Computed values

| formula | case | theory | remark | distance from the Ti solute to the nearest Co atom [Å] | distance from the Ti solute to the nearest Si atom [Å] | atoms-in-molecules (AIM) charge of the Ti solute atom [e] | Ti solute Voronoi volume [Å³] |
|---|---|---|---|---|---|---|---|
| Ti substituting for Si at the coincidence interface of Si-terminated CoSi2(111) with Ti(0001) | most stable site, one solute atom per 0.86 nm², matched at 7:12 surface cells, rotated by 10.9°, Ti strained by -2.2% and -2.2% | DFT (r2SCAN) | an idealized interface, with no sites tried inside the Ti; the partner has distorted; the host has moments that may be an artifact; the interface was relaxed in a higher electronic state | 2.35 | 2.58 | 1.43 | 13.9 |